DFT results

DFT (r2SCAN) predicts that a Ru interstitial in m-hafnia (total magnetic moment 1 μB for q = +3 and 2 μB for q = +2) (remark: a lower electronic state was found; the spin is unsure; the host also self-traps holes; such barriers missed their lab check, and real ones can be far lower) has a classical h⁺ capture barrier (CCD curve crossing, q_initial = +2) of 0.00 eV and a nonradiative hole capture barrier in the Marcus approximation, charge state +2 before capture of 0.03 eV.
hybrid DFT (HSE06) predicts that a Zn-for-Si substitution in low quartz (silica) (total magnetic moment 2 μB for q = +2 and 1 μB for q = +1) (remark: it has rearranged away from the named sites; the same atoms are lower as another defect; the spin is unsure; the carrier changes its orbital on the way; a real capture probably passes through an excited state; from an extrapolated curve; such barriers missed their lab check, and real ones can be far lower) has a classical h⁺ capture barrier (CCD curve crossing, q_initial = +1) of 0.28 eV and a nonradiative hole capture barrier in the Marcus approximation, charge state +1 before capture of 0.28 eV.
DFT (r2SCAN) gives Ga on N's site in wurtzite GaN (P63mc) (net spin 2 μB at charge +2 and 3 μB at charge +1) (remark: the carrier changes its orbital on the way; such barriers missed their lab check, and real ones can be far lower) a classical e⁻ capture barrier (CCD curve crossing, q_initial = +2) of 0.34 eV, a Marcus electron-capture barrier, q = +2 of 0.59 eV and a nonradiative hole capture barrier in the Marcus approximation, charge state +1 before capture of 0.00 eV.
DD-r2SCAN gives As on Si's site next to C on Si's site in diamond cubic Si (Fd-3m) (net spin 1 μB at charge 0 and 0 μB at charge -1) (remark: the pair isn't bound at some charges; such barriers missed their lab check, and real ones can be far lower) a classical e⁻ capture barrier (CCD curve crossing, q_initial = 0) of 0.03 eV, a Marcus electron-capture barrier, q = 0 of 0.02 eV and a nonradiative hole capture barrier in the Marcus approximation, charge state -1 before capture of 1.08 eV.
DD-r2SCAN gives a Br-for-O substitution in alpha-aluminum oxide (R-3c) (total magnetic moment 0 μB for q = +1 and 1 μB for q = 0) (remark: one charge is never the lowest (negative U); one vibration describes it poorly; from an extrapolated curve; such barriers missed their lab check, and real ones can be far lower) a classical e⁻ capture barrier (CCD curve crossing, q_initial = +1) of 0.48 eV and a Marcus electron-capture barrier, q = +1 of 0.34 eV.
DFT (r2SCAN) predicts that an Al-for-Ga substitution next to the O vacancy in IGZO (P2/m) (cations ordered, O site, first shell of 1 Ga + 3 In with mean distance 2.15 Å, m_tot = 1 μB at q = +1 and 0 μB at q = 0, metastable (not lowest-energy) state at q = 0) (remark: one charge is never the lowest (negative U); the pair isn't bound at some charges; one charge would lose its carrier to a band; such barriers missed their lab check, and real ones can be far lower) has a classical e⁻ capture barrier (CCD curve crossing, q_initial = +1) of 0.22 eV and a classical h⁺ capture barrier (CCD curve crossing, q_initial = 0) of 0.31 eV.
hybrid DFT (HSE06) gives a N interstitial in beta-silicon nitride (net magnetization 1 μB (q = 0), 0 μB (q = -1), metastable geometry for q = -1) (remark: from an extrapolated curve; such barriers missed their lab check, and real ones can be far lower) a classical h⁺ capture barrier (CCD curve crossing, q_initial = -1) of 0.92 eV.
DFT (r2SCAN) gives a Cr-for-Zr substitution in m-zirconium dioxide (total magnetic moment 3 μB for q = -1 and 4 μB for q = -2) (remark: one vibration describes it poorly; from an extrapolated curve; such barriers missed their lab check, and real ones can be far lower) a classical e⁻ capture barrier (CCD curve crossing, q_initial = -1) of 0.24 eV.
HISS gives a Si interstitial in 4H-silicon carbide (net magnetization 0 μB (q = +4), 1 μB (q = +3), metastable geometry for q = +4) (remark: one charge is never the lowest (negative U); an unsure charge correction; such barriers missed their lab check, and real ones can be far lower) a classical h⁺ capture barrier (CCD curve crossing, q_initial = +3) of 0.01 eV and a nonradiative hole capture barrier in the Marcus approximation, charge state +3 before capture of 0.01 eV.
HISS predicts that B on Ge's site next to a vacancy of Si in zinc-blende SiGe (F-43m) (an ordered alloy, net spin 1 μB at charge 0 and 2 μB at charge -1) (remark: the spin is unsure; the carrier changes its orbital on the way; from an extrapolated curve; such barriers missed their lab check, and real ones can be far lower) has a classical e⁻ capture barrier (CCD curve crossing, q_initial = 0) of 0.59 eV and a classical h⁺ capture barrier (CCD curve crossing, q_initial = -1) of 0.33 eV.